Q: What does phonons at Γ and the response to a field (r2SCAN) give for PbZrO4 (#88)?
A: The effective energy of the polar optical phonons is 38 meV.

Task: estimate the phonons at Γ and the response to a field (r2SCAN+U) result for TiSnO4 (#65).
Answer: effective energy of the polar optical phonons 77 meV